Calculated properties

- Fm-3m NdTe(100) on Fm-3m BaS(100): r2SCAN+rVV10 with HSE06 band edges (remark: this method failed a lab check: a barrier's change between two metals on one substrate; 4f levels left out) n-type Schottky barrier height 0.157 eV, p-type Schottky barrier height 2.91 eV